First-principles data

With PBEsol, we obtain for CoNi$_{2}$Ag$_{3}$In$_{6}$ in Pm, no. 6 a volume of 18 Å³/atom.

Calculations on Sn2Ge2SSe3 in I4/mmm with GAM yield a minimum optical phonon frequency ω$_{min}$ at the Γ point (imaginary modes negative) of -165.1 cm⁻¹.

With rVV10, we obtain for C$_{6}$H$_{5}$BrN$_{2}$ in P$\bar{1}$, no. 2 (at 1 GPa) a volume of 11 Å³/atom.

Calculations on ordered Ta$_{0.5}$Nb$_{0.5}$Co$_{2}$Mo in P$\bar{4}$m2, no. 115 with PBEsol yield a ΔH$_{f}$ of 0.1 eV/atom.